## orthorhombic strontium magnesium silicide (SrMgSi) (space group Pnma, no. 62)
r2SCAN shifted to the HSE06 gap results
refractive index at long wavelengths: 3.97
electronic permittivity: 15.8
refractive index at 589 nm: 4.40
birefringence at long wavelengths: 0.294
birefringence at 589 nm: 0.386
onset of direct absorption at 1 per μm: 0.59 eV

## monoclinic silver zinc tungsten oxide (AgZn$_2$WO$_6$) (space group C2/m, no. 12)
DFT (r2SCAN) results
sizes of spin moments (with spin-orbit coupling, Ag): 0.42 μB

## orthorhombic Ba$_2$BiO$_9$ScTi$_2$ (space group Cmmm, no. 65)
DFT (r2SCAN) results
electrons per atom (filled shells, Sc 3d): 1.3
band centre from the valence band top (filled shells, Sc 3d): -2.63 eV
electrons per atom (filled shells, Ti 3d): 2.0
band centre from the valence band top (filled shells, Ti 3d): -3.06 eV
electrons per atom (filled shells, O 2p): 5.0
band centre from the valence band top (filled shells, O 2p): -1.97 eV

## tetragonal AsBaFe$_2$P (space group I4mm, no. 107)
DFT (r2SCAN) results
elastic constant (C11): 127 GPa
elastic constant (C12): 24.0 GPa
elastic constant (C13): 41.6 GPa
elastic constant (C33): 93.4 GPa
elastic constant (C44): 39.9 GPa
elastic constant (C66): 48.0 GPa

## orthorhombic scandium palladium silicide (Sc$_2$Pd$_3$Si$_5$) (space group Ibam, no. 72)
DFT (r2SCAN) results
electrons per atom (filled shells, Sc 3d): 1.9
band centre from the Fermi level (filled shells, Sc 3d): -2.31 eV
electrons per atom (filled shells, Pd 4d): 9.2
band centre from the Fermi level (filled shells, Pd 4d): -4.99 eV
electrons per atom (filled shells, Si 3p): 2.9
band centre from the Fermi level (filled shells, Si 3p): -4.41 eV

## monoclinic Fe-Co compound Fe$_2$Co (space group C2/m, no. 12)
DFT (r2SCAN) results
volume: 11.5 Å³/atom

## hexagonal scandium niobium selenide (ScNb$_3$Se$_6$) (space group P6$_3$/mcm, no. 193)
r2SCAN + SOC results
valence spin splitting: 0.00 meV
valence spin splitting coefficient α: 0.00 eV Å
conduction spin splitting: 0.00 meV
conduction spin splitting coefficient α: 0.00 eV Å

## monoclinic Zr-Pd-Ga compound Zr$_2$PdGa$_3$ (space group Cm, no. 8)
DFT (r2SCAN) results
elastic constant (C46): 4.0 GPa